Within rev-vdW-DF2, CH3OH on Cp-precovered Mo(110) (2.3 Cp/nm²) (periodic surface cell of 1.75 square nanometres) is found to have a shortest bond from adsorbate O to surface Mo of 2.34 Å, a C-H bond length within the adsorbate of 1.10 Å, a C-O bond length within the adsorbate of 1.44 Å and a O-H bond length within the adsorbate of 1.00 Å.